Simulation summary

We ran r2SCAN ΔSCF on r2SCAN+rVV10 geometries on a surface Si atom (bonded to 3 N, and to O of the adsorbate; 1.8 Å below the adsorbate-free surface's top heavy atom) beside reacted 2,2,6,6-tetramethyl-3,5-heptanedione (enol) (inserted into a surface Si-N bond) on a-Si3N4 with 4.3 NH2/nm² and 4.3 NH/nm² (coverage = 0.43/nm2) (remark: its lab check passed, but had no case like this; one small patch, and a learned potential made the glass; the surface is metastable, as it has a lower form; other products may be lower) and found that its Si 2p3/2 binding energy (referenced to the vacuum level of the adsorbate-free surface, calibrated to one measured line) is 105.59 eV, its Si 2p3/2 relative binding energy (substrate line set to zero) is 0.36 eV, its Si 2p3/2 initial-state shift vs. the substrate line is 0.29 eV and its final-state contribution to the Si 2p3/2 core-level shift relative to the substrate peak is 0.07 eV.
When a surface Si atom (bonded to Si and 4 Ti, and to Mo of the adsorbate; 0.1 Å below the adsorbate-free surface's top heavy atom; one of 2 alike) beside intact adsorbed MoCl5 on clean (001)-oriented C54 TiSi2 surface (coverage = 0.64/nm2) is calculated with r2SCAN ΔSCF on r2SCAN+rVV10 geometries (remark: its lab check passed, but had no case like this; the thin slab distorts; the surface is metastable, as it has a lower form; at best metastable, as a reacted form is lower), the Si 2p3/2 binding energy (referenced to the Fermi level, calibrated to one measured line) is 99.19 eV, the Si 2p3/2 relative binding energy (substrate line set to zero) is 0.21 eV, the Si 2p3/2 initial-state shift vs. the substrate line is 0.20 eV and the final-state contribution to the Si 2p3/2 core-level shift relative to the substrate peak is 0.01 eV.
We ran PBEsol ΔSCF on r2SCAN+rVV10 geometries on a surface Si atom (bonded to 3 Si, and to F of the adsorbate; 2.8 Å below the adsorbate-free surface's top heavy atom) beside reacted NF3 (split into N (on Si) and 3 × F (on Si)) on Si(100)-(2×1) with every dimer capped by one NH2 and one H, the NH2 groups aligned on one side of the row (coverage = 0.85/nm2) (remark: other products may be lower) and found that its Si 2p3/2 binding energy (referenced to the vacuum level of the adsorbate-free surface, calibrated to one measured line) is 104.36 eV and its Si 2p3/2 relative binding energy (substrate line set to zero) is 0.98 eV.